First-principles data

Formula	Symmetry	Functional	Result
HfNiRhPd	Pmmm	r²SCAN	second-order elastic constant C11 313 GPa; second-order elastic constant C12 174 GPa; second-order elastic constant C13 159 GPa; second-order elastic constant C22 301 GPa; second-order elastic constant C23 144 GPa; second-order elastic constant C33 293 GPa
alpha-Cs₂MoO₄	-	r²SCAN	second-order elastic constant C44 2.9 GPa; second-order elastic constant C55 11.6 GPa; second-order elastic constant C66 8.8 GPa
triclinic C₁₂H₁₂AgN₃O₃S	P-1, No. 2	r²SCAN+rVV10	second-order elastic constant C45 0.3 GPa; second-order elastic constant C46 0.1 GPa; second-order elastic constant C56 -2.8 GPa
Ba2In4GaGe3	P-4m2	r²SCAN	second-order elastic constant C11 59.2 GPa; second-order elastic constant C12 57.9 GPa; second-order elastic constant C13 27.4 GPa; second-order elastic constant C33 77.9 GPa; second-order elastic constant C44 22.7 GPa; second-order elastic constant C66 18.3 GPa
orthorhombic Sr₂RhPt intermetallic	Amm2, No. 38	r²SCAN	second-order elastic constant C44 25.6 GPa; second-order elastic constant C55 19.3 GPa; second-order elastic constant C66 13.9 GPa
monoclinic SrNb(PO₄)₂	C2/m, No. 12	r²SCAN	second-order elastic constant C44 60.4 GPa; second-order elastic constant C55 40.7 GPa; second-order elastic constant C66 38.6 GPa; second-order elastic constant C15 -16.6 GPa; second-order elastic constant C25 -24.6 GPa; second-order elastic constant C35 -8.1 GPa
tetragonal iron iridium zinc germanide FeIr₄Zn₂Ge	P4/mmm, No. 123	r²SCAN	second-order elastic constant C11 402 GPa; second-order elastic constant C12 155 GPa; second-order elastic constant C13 192 GPa; second-order elastic constant C33 360 GPa; second-order elastic constant C44 118 GPa; second-order elastic constant C66 80.9 GPa
tetragonal palladium gallium telluride Pd₇GaTe₂	I4/mmm, No. 139	r²SCAN	second-order elastic constant C11 141 GPa; second-order elastic constant C12 125 GPa; second-order elastic constant C13 122 GPa; second-order elastic constant C33 171 GPa; second-order elastic constant C44 61.1 GPa; second-order elastic constant C66 36.9 GPa